crystal	space group	system	measured	functional	remark	calculated band gap [eV]
rhombohedral Ge4SSeTe2	R3m	-1% biaxial strain parallel to (0001)	-	revTPSS	-	0.16
cubic copper(I) tetracyanoborate (CuBC4N4)	P-43m	(001) in-plane biaxial strain of -2.4%, no out-of-plane cell relaxation	-	evGW@r2SCAN	-	6.31
akimotoite (magnesium metasilicate)	R-3	+1.5% uniaxial deformation along [0001]	unstrained MgSiO3 (enstatite, Pbca): band gap = 8.8 eV (300 K, normal-incidence specular reflectance)	DFT (PBEsol)	-	5.91
orthorhombic HfZrGe2O8	Cmmm	-	-	r2SCAN+SOC	-	2.12
KTe	P63/mmc	-	-	Hartree-Fock	-	6.80
tetragonal Rb2SnCl4Br2	I4/mmm	-	-	GAM	-	1.87
monoclinic Cu2HgSiSeS2Te	Cm	-	-	PBEsol+D3(BJ)	-	0.40
monoclinic Ag2Ga2Te3S	C2	-	-	B1WC	-	1.29
orthorhombic BaTl2S2Se2	Cccm	-	-	HSE06 hybrid DFT	-	2.07
tetragonal NbRh2Zn	I4/mmm	-	-	r2SCAN+D3(BJ)+SOC	-	0.00
3R-tungsten disulfide	-	+1% uniaxial deformation along [11-20]	unstrained WS2 (3R, R3m): optical gap = 2.07 eV	r2SCAN0	-	2.26
monoclinic Mg2Ge2PBiAs2	C2	-	-	LMBJ	-	1.05
monoclinic FeC2N2Se2	C2/m	-	-	OFR2	not the ground state; doubtful: the run may have ended in a false, metastable or unconverged electronic or spin state	0.00
PNO	I212121	-	-	HSEsol	-	6.68
cubic Rb2AgRhF6	Fm-3m	-	-	HSE06 hybrid DFT	-	3.82
HgSe	P3221	-2.25% uniaxial strain along [1-100]	unstrained HgSe (F-43m): band gap = 0.0 eV (zero-gap material)	SCAN0	-	2.84
hexagonal tantalum nitride (TaN)	P-62m	at p = 4 GPa	TaN (ε, hexagonal, P-62m) at ambient pressure: band gap = 0 eV (a metal, no gap)	HSE06 hybrid DFT	-	0.00
L21 ZrCu2In	-	-	-	HSE06 hybrid DFT	-	0.00
2H-tungsten diselenide	-	+2.25% shear, axes [1-100] and [11-20]	WSe2 (P63/mmc): band gap = 1.2 eV (n-type)	GFN1-xTB (tight binding)	-	1.35
cubic vanadium(III) fluoride (VF3)	Pm-3m	-	-	vdW-DF-cx	-	0.00
tetragonal aluminum monoxycarbide (Al2CO)	P-4m2	-	-	HSE06 hybrid DFT	-	1.94
trigonal ordered Mg0.5Hg0.5S	P3m1	-	-	DFT (PBEsol)	-	0.51
tetragonal Bi3S3O2	I4/mmm	-3% uniaxial deformation along [100]	-	rVV10	doubtful: the gap is so narrow that the bands may be crossed or inverted	0.05
rhombohedral YAlSe3	R3m	-	-	rVV10	-	1.11